DFT results

Within r2SCAN+rVV10, Si2SeS3 (Cm) is found to have a formation energy per atom of -0.68 eV per atom. Within r2SCAN+U, Bi2FeO6 (P42/mnm) is found to have a formation energy per atom of -1.21 eV per atom. Eu2Br5 (P21/m) was studied in r2SCAN+rVV10, where its formation energy per atom equals -2.13 eV per atom. EuCuGa3 (I4mm) was studied in r2SCAN, where its formation energy per atom equals -0.49 eV per atom. Within r2SCAN+rVV10, a random alloy of Cd0.629Mg0.371Se (F-43m) is found to have a formation energy per atom of -0.99 eV per atom. MgAu2F12 (P-4m2) was studied in r2SCAN+rVV10, where its formation energy per atom equals -1.47 eV per atom. Pa2CCl2 (R-3m) was studied in r2SCAN+rVV10, where its formation energy per atom equals -1.46 eV per atom. Within r2SCAN+rVV10, a statistically disordered mixed crystal of Ti3Te2Se2 (C2/m) is found to have a formation energy per atom of -1.10 eV per atom. Within r2SCAN+rVV10, a random alloy of Ga0.633Ru0.367Sb (F-43m) (remark: The cell didn't keep the structure that is given, since its atoms moved up to 2.6 Å from their sites and it was strained by 10%, so its values are those of a distorted form) is found to have a formation energy per atom of 0.02 eV per atom. A random alloy of AgIn0.35Al0.65Te2 (I-42d) was studied in r2SCAN+rVV10, where its formation energy per atom equals -0.37 eV per atom. Within r2SCAN+U, NiNb2O6 (P42/mnm) is found to have a formation energy per atom of -2.62 eV per atom. barium monoferrite (BaFe2S4) (I4/m) was studied in r2SCAN, where its formation energy per atom equals -1.16 eV per atom. A random alloy of Sc0.25Mn0.75B2 (P6/mmm) was studied in r2SCAN, where its formation energy per atom equals -0.45 eV per atom. A statistically disordered mixed crystal of Al0.933B0.067N (P63mc) was studied in r2SCAN, where its formation energy per atom equals -1.55 eV per atom. Ba2Pd2GaAl (Ibam) was studied in r2SCAN+rVV10, where its formation energy per atom equals -0.58 eV per atom. Within r2SCAN, a statistically disordered mixed crystal of Al0.867Ru0.133As (F-43m) is found to have a formation energy per atom of -0.45 eV per atom. Within r2SCAN+rVV10, a statistically disordered mixed crystal of WS0.222Se1.778 (P63/mmc) is found to have a formation energy per atom of -0.65 eV per atom. A random alloy of Sc0.5Ca0.5Si (Cmcm) was studied in r2SCAN, where its formation energy per atom equals -0.65 eV per atom. A random alloy of Y0.25Sc0.75B2 (P6/mmm) was studied in r2SCAN, where its formation energy per atom equals -0.81 eV per atom. Ba5Pt2O9 (P321) was studied in r2SCAN, where its formation energy per atom equals -2.18 eV per atom. Within r2SCAN, a random alloy of Ca0.75Ce0.25Rh2 (Fd-3m) is found to have a formation energy per atom of -0.54 eV per atom. Within r2SCAN, a statistically disordered mixed crystal of Cu2ZnGeS3Se (I-42m) is found to have a formation energy per atom of -0.52 eV per atom. A statistically disordered mixed crystal of InTa0.75Nb0.25O4 (P2/c) was studied in r2SCAN, where its formation energy per atom equals -2.60 eV per atom. YbRh2Si2 (I4/mmm) was studied in r2SCAN, where its formation energy per atom equals -1.12 eV per atom.